## low-density amorphous structure of InGaZnO4 at 4.75 grams per cubic centimetre, In atom (bonded to 5 O; 2.89 Å from the defect) at interstitial H (charge -1; as H on metal; nearest metals Zn at 1.7 Å, In at 2.1 Å, Zn at 2.9 Å, In at 2.9 Å and Ga at 3.3 Å)
LAK on r2SCAN geometries results
remark: such values missed their lab check, which had only other elements; a learned potential made the glass; usually not the lowest form at this charge
quadrupole coupling constant C_Q of ¹¹⁵In: -275 MHz

## α-cristobalite SiO2(101) surface with a single-silanol density of 4.9 nm⁻², reaction O-H* + MoOCl4 → O-MoCl4(OH)*, 10 Pa gas pressure, 1.63 nm² cell
transition-state theory on HSE06-D3(BJ)//r2SCAN+rVV10 results
remark: r2SCAN+rVV10 missed its lab check on sticking probabilities; a higher saddle may lie on the way; with estimated vibrations
log10 k_fwd (k_fwd in s⁻¹, adsorbed reactant) at 250 °C: 7.3

## amorphous Si3N4, surface groups: 4.3 NH2/nm² + 4.3 NH/nm², 1,3-dimethylimidazol-2-ylidene adsorbed, 10 Pa gas pressure, 1.16 nm² cell
transition-state theory on HSE06-D3(BJ)//r2SCAN+rVV10 results
remark: not checked against measurements; one patch of a glass that a learned potential made; the slab has a lower form
log10 of the equilibrium fractional coverage by the intact molecule at 250 °C, ignoring reactions: -3.3

## clean (001) surface of C54-TiSi2, reaction HfCpCl3 → HfCl3* + C5H5* (HfCpCl3 = trichloro(cyclopentadienyl)hafnium), 1.57 nm² surface unit cell
rev-vdW-DF2//r2SCAN+rVV10 results
remark: r2SCAN+rVV10 missed its lab check on barriers; a higher saddle may lie on the way; includes a rearrangement of the surface; other bonds change too; the slab has a lower form
reaction barrier from the adsorbed state: 0.34 eV

## Al5W [P6322], jump of one host Al atom into a neighboring Al vacancy, 2.81 Å jump with fractional vector 0.33, 0.67, 0, from the 2b Al site to the 2d Al site
GGA-PBEsol results
remark: not checked against measurements
activation barrier for the jump: 0.39 eV
energy barrier for the reverse jump: 0.54 eV

## AlH3(N(CH3)3) adsorbed on the Co (0001) facet
rev-vdW-DF2 results
remark: this method missed its lab check on binding energies
adsorption Gibbs free energy ΔG_ads(T, p) at T = 200 °C and p = 10 Pa, harmonic approximation: -1.60 eV
adsorption Gibbs free energy ΔG_ads(T, p) at T = 300 °C and p = 10 Pa, harmonic approximation: -1.34 eV
adsorption Gibbs free energy ΔG_ads(T, p) at T = 400 °C and p = 10 Pa, harmonic approximation: -1.08 eV

## an adlayer of atomic I on Ni/Si-terminated NiSi(010) (axes b < a < c), 1.16 nm² cell
rev-vdW-DF2 results
Φ at 6.1 adsorbates per nm²: 4.90 eV
mean Bader partial charge summed over each adsorbate, at 6.1 adsorbates per square nanometer: -0.29 e
Φ at 6.9 adsorbates per nm²: 4.93 eV
mean Bader partial charge summed over each adsorbate, at 6.9 adsorbates per square nanometer: -0.27 e
Φ at 7.8 adsorbates per nm²: 4.92 eV
mean Bader partial charge summed over each adsorbate, at 7.8 adsorbates per square nanometer: -0.29 e

## clean (2 × 1) Si(001) surface, band of the Si-H stretch of SiH bonded to three Si (one mode per cell) at the reacting site after the step H2O(g) → OH* + H* (at the two atoms of one dimer (bare Si and bare Si)), 2.4 nm² supercell
GGA-PBEsol results
remark: not checked against measurements; the product may have lower forms
infrared intensity I_⊥ (per cell, field perpendicular to the surface plane): 13 km/mol

## bare Mo(110) vs. a-SiO2 (4.1 OH/nm²), initial uptake of Mo(CO)6 after the inhibitor (dimethylamino)trimethylsilane (100 Pa; a layer with a one-molecule gap in each cell wherever it stays), precursor gas at 10 Pa
transition-state theory on optB88-vdW//r2SCAN+rVV10 (no better than guessing on published processes) results
remark: r2SCAN+rVV10 missed its lab check on sticking probabilities; first steps on ideal surfaces, not a film's selectivity; one patch of a glass that a learned potential made; the slab has a lower form; this approach missed its lab check on selectivity; uptake on Mo(110) may be too high; uptake on SiO2 is rough
log10[uptake rate on Mo(110) / uptake rate on SiO2] at 150 °C: 11.5
log10[uptake rate on Mo(110) / uptake rate on SiO2] at 250 °C: 10.0

## the gas-phase dissociation Se(NMe2)(OH) → Se(NMe2) + OH
CCSD(T)//ωB97X-D3(BJ) results
remark: not checked against measurements
BDE at 0 K: 2.64 eV

## the reaction Mo(cyclo[CCHCHCHCH])* → Mo* + cyclo[CCHCHCHCH]* on Mo(321)
rev-vdW-DF2 results
d_TS(Mo-C), breaking bond: 2.69 Å
TS imaginary mode frequency with a frozen slab (absolute value): 63 cm^-1
Bader charge on the adsorbate in the transition state (net): -0.82 e
zero-point energy correction to the forward activation energy: 0.10 eV

## α-GeSe [Pnma], Zr on Ge's site
DD-RSH-CAM results
remark: a less sure level; less sure for a partly filled d or f shell
ε(+/2+) − E_v: 0.59 eV
E_c − ε(+/2+): 0.71 eV
ε(0/+) − E_v: 1.17 eV
E_c − ε(0/+): 0.13 eV

## Ca-Sn co-doped wurtzite AlN with 8.33% Ca and 8.33% Sn on the cation sites, single-domain, fully relaxed Al40Ca4Sn4N48 supercell, one special quasi-random structure
GGA-PBEsol results
remark: the same calculation in r2SCAN+rVV10 missed its lab check
piezoelectric coefficient d33: 7.9 pm/V
piezoelectric coefficient d31: -3.4 pm/V
piezoelectric coefficient d15: -4.5 pm/V
effective d33,f of a film clamped by its substrate, along c: 5.39 pm/V

## a-In–Ga–Zn–O with cation ratio In:Ga:Zn = 1:3:2, Ga atom (neighbours O at 1.83, 1.83, 1.85 and 1.90 Å; nearest metal Ga at 2.98 Å; 3.55 Å from the defect) at interstitial H (charge 0; as H on metal; nearest metals Zn at 1.7 Å, Zn at 1.9 Å, Zn at 2.7 Å, In at 2.8 Å and Zn at 2.8 Å)
LAK on r2SCAN geometries results
remark: a learned potential made the glass; the isotropic part lacks core polarization; this form is never the stable one in HSE06
A_iso(⁶⁹Ga): -21.1 MHz
principal hyperfine parameter A_ii(⁶⁹Ga), smallest by absolute value: -19.3 MHz
⁶⁹Ga HFC tensor principal value of intermediate magnitude: -21.5 MHz
⁶⁹Ga HFC tensor principal value of greatest magnitude: -22.4 MHz

## gaseous TiCl2(OMe)2⁻, doublet, anion of: dichlorodimethoxotitanium
ωB97X-D3(BJ) results
center–ligand internuclear distance R(Ti–Cl): 2.354 Å
center–ligand internuclear distance R(Ti–O): 1.855 Å
angle Cl-Ti-Cl: 107 °
Cl-Ti-O bond angle: 108 °
angle O-Ti-O: 119 °

## hexagonal La2O3, lanthanum-site antimony, charge 0, atom: Sb with 4 O at 2.05 to 2.14 Å, part of the defect
r2SCAN ΔSCF results
remark: such values missed their lab check, which had only other elements
Sb 3d binding energy minus that of antimony substituting for lanthanum in charge state +2: -0.69 eV
initial-state contribution to the Sb 3d core-level shift relative to substitutional Sb on the La site in charge state +2: -0.70 eV
final-state component of the Sb 3d CLS (vs. Sb_La with q = +2): 0.01 eV